Interstitial Pt in zinc-blende CdS in F-43m was studied in r2SCAN with HSE06 band edges (remark: a lower state may be missing), where its zero-phonon line (ZPL) for electron capture at q = +1 equals 1.21 eV, its relaxation energy E$_{rel}$ (electron capture, initial charge +1) equals 0.35 eV, its avg. phonon energy (e⁻ capture at q = +1) equals 31 meV, its Huang–Rhys factor (lower bound) for electron capture in the +1 charge state equals 11.4, its classical nonradiative multiphonon (NMP) barrier for electron capture in charge state +1 equals 0.53 eV and its full width at half maximum of the emission band at 300 K for electron capture at charge +1 equals 0.33 eV.
Within HSE06 on r2SCAN geometries, a Zn atom (neighbours O at 1.87, 1.88 and 1.93 Å; nearest metal Zn at 2.88 Å; 2.32 Å from the defect) at an O vacancy (charge +2; the missing O was bonded to 4 Zn; nearest metals Zn at 2.0 Å, Zn at 2.1 Å, Zn at 2.3 Å, Zn at 2.5 Å and Zn at 3.5 Å) in amorphous In-Zn mixed oxide with a molar In-to-Zn ratio of 1:2 (remark: such values missed their lab check; a learned potential made the glass; includes a lasting rearrangement of the glass) is found to have a ⁶⁷Zn quadrupolar coupling constant C_Q of 54.5 MHz and an EFG asymmetry parameter η of 0.21.
Within binary-encounter-Bethe (BEB) theory on G0W0 levels//ωB97X-D3(BJ), gaseous Ni(CO) (name: carbonylnickel) (remark: not checked against measurements) is found to have a total electron-impact ionization cross section at 8 eV of 0.0960 Å², a total electron-impact ionization cross section at 10 eV of 0.669 Å², a total electron-impact ionization cross section at 12 eV of 1.23 Å², a total electron-impact ionization cross section at 15 eV of 1.94 Å², a total electron-impact ionization cross section at 20 eV of 3.35 Å² and a total electron-impact ionization cross section at 30 eV of 5.42 Å².
self-trapped holes (a peroxide at charge +2) in amorphous In-Ga-Zn oxide (In:Ga:Zn = 5:1:3) was studied in DFT-HSE06 (remark: a learned potential made the glass; not checked against measurements, and a related check on crystals missed), where its VBM-referenced (+2/0) transition level standard deviation over sites at the upper edge of the valence band equals 0.14 eV.
Within optB88-vdW//rev-vdW-DF2, transfer of an H atom from adsorbed Mo((CH$_3$)$_3$CN)2(N(CH$_3$)$_2$)2 to the Mo(321) surface, giving Mo((CH$_3$)$_3$CN)2(CH$_3$NCH$_2$)(N(CH$_3$)$_2$)* + H*, with 5.4 Si atoms per nm² already adsorbed (1.67 nm² cell) (remark: the same calculation in rev-vdW-DF2 missed its lab check on clean surfaces' barriers) is found to have an energy barrier for the surface reaction from the adsorbed initial state of 0.62 eV and a transition-state energy relative to the gas-phase reactant of -2.31 eV.
Within r2SCAN+rVV10, a single Ag adatom on Cu(100) under 1.5% of biaxial compression (remark: this method missed its lab check on metal adatoms) is found to have an atomic adsorption energy with respect to the isolated atom (negative means binding) of -2.841 eV.
Within BEEF-vdW on rev-vdW-DF2 geometries, an ordered monolayer of the alcohol C4H10O (R-OH → RO* + H*, R = butyl, H* on a surface anion) on bare tetragonal SrTiO3(001), SrO-ended (4.95 molecules per nm², 3 per cell) (remark: not checked against measurements) is found to have a monolayer formation energy per molecule from the uncoated substrate and the vapor (negative values favorable) of -1.22 eV.
An O atom (bonded to 1 Ga and 3 Zn; 2.69 Å from the defect) at interstitial H (charge -1; as H on metal; nearest metals Zn at 1.6 Å, Zn at 2.0 Å, Zn at 2.4 Å, Ga at 2.5 Å and Ga at 2.9 Å) in amorphous Ga-Zn mixed oxide with a molar Ga-to-Zn ratio of 1:2 was studied in DFT-r2SCAN (remark: such values missed their lab check; a learned potential made the glass; usually not the lowest form at this charge; includes a lasting rearrangement of the glass), where its ¹⁷O C_Q equals -2.38 MHz and its EFG asymmetry parameter η equals 0.43.
Within RPBE, titanium monoaluminide in P4/mmm (L10 structure, in uniaxial strain normal to (100), lateral lattice held) (remark: not checked against measurements; in r2SCAN an instability sets in before the peak) is found to have a σ$_{ideal}$ (uniaxial strain, first true-stress peak) of 21.3 GPa and an engineering strain corresponding to the ideal tensile strength of 27 %.
Within TASK, B_i near the SiO$_2$/Si$_3$N$_4$ interface (1.1 Å into the amorphous Si3N4 from interface 2, bonded to 1 N + 2 O at charge +3, bonded to 1 N + 1 O + 1 Si at charge -1) (remark: one site in one model; a metastable level in HSE06; includes a wider rearrangement of the stack; the same calculation in HSE06 missed its lab check) is found to have a Fermi level above the amorphous Si$_3$N$_4$ VBM at which charge states +1 and 0 have equal formation energy of 2.62 eV.
the reaction Cu(P(CH3)3)(acac)* → Cu(acac)* + P(CH3)3* on Al-terminated θ-CuAl2(001) precovered with 1.6 acac per nm² (1.83 nm² cell, acac: acetylacetonate) was studied in r2SCAN+rVV10//rev-vdW-DF2 (remark: the same calculation in rev-vdW-DF2 missed its lab check on clean surfaces' barriers; the surface itself rearranges; an adsorbed state may be short-lived; it may split as it lands; the saddle has no imaginary mode on a rigid slab), where its energy barrier for the surface reaction from the adsorbed initial state equals 0.83 eV.
Within RPBE//r2SCAN+rVV10, the etch reaction MnCl2(s) + 2 CH3CN(g) → MnCl2(CH3CN)2(g) of MnCl$_2$ in its bulk form in R-3m (remark: only r2SCAN+rVV10 has a lab check's verdict) is found to have a ΔE$_{rxn}$ per atom removed (overall reaction) of -0.16 eV.
the reaction NiCl2* → NiCl* + Cl* on Ni/Si-terminated NiSi(010) (axes b < a < c) was studied in rev-vdW-DF2 (remark: this method puts whole depositions too far uphill), where its reaction energy relative to isolated adsorbed species, without coadsorbate interactions equals -0.52 eV.
Si at the Σ19 (116)[1-10] symmetric tilt grain boundary in bcc W (substituting for W, 3.23 solute atoms per nm²) was studied in r2SCAN + Landauer transport (remark: this method missed its lab check on pure metals' clean boundaries; the functionals differ widely on the added resistance; may not be converged), where its solute-induced increase in specific grain boundary resistance equals 0.11 fΩ m², its specific resistance equals 1.41 fΩ m², its R̄ equals 55.2 % and its conductance per area from the Landauer formula equals 0.3927 ×10¹⁵ S/m².
Within DFT-r2SCAN, F at a vacancy trap on the Ru sublattice of ruthenium oxide in P4$_2$/mnm (F next to 2 Ru and 2 O, host O displaced off the lattice sites) (remark: not checked against measurements; run without spin, though r2SCAN would give the crystal moments) is found to have a binding energy E$_b$ between the vacancy and the F interstitial (zero-point vibrations omitted, positive if binding is favourable) of 2.16 eV and a vacancy trapping energy of interstitial fluorine with zero-point correction (positive when trapping is favorable) of 2.17 eV.
Within ωB97M-V//ωB97X-D3(BJ), the product adduct in the gas-phase ligand-exchange reaction of HfHCl$_3$ with SiH$_4$ to give HfH$_2$Cl$_2$ and SiH$_3$Cl (singlet) (remark: not checked against measurements) is found to have a H(298 K) − ΣH(free reactants, 298 K) of 89.4 kJ mol⁻¹.